Computed values

Formula, Functional, Remark, Hopping barrier in the direction with the second-lowest diffusion barrier [eV]
Na adatom on bare InP(110), PBEsol, the same calculation in r2SCAN+rVV10 missed its lab check on barriers, 0.591